DFT results

Mg6In8Ga (space group R-3), In_i×, 30-atom simulation cell, with respect to the elemental phases; HSE06 hybrid DFT (remark: doubtful: it includes the strain energy of another functional's geometry); E_form: 0.54 eV
GaAlS3 (space group Cmc21); PET-OMat-S+D3(BJ) (machine-learned potential); ΔHf: -0.98 eV per atom